Calculated properties

Calculations on CoCs2F6Li (P-3m1) with DFT (PBEsol) yield a net magnetic moment μ of 0.40 μB/atom.